Computed values

Crystal	Case	Theory	Electron affinity [eV]	measured
KCl	(110) slab, 20.3 Å film	PBE	1.43	KCl (Fm-3m): electron affinity = 0.413 eV